Computed values

formula; symmetry; method; theoretical smallest direct gap [eV]
Mg20Sb13; #2; r2SCAN+rVV10; 0.33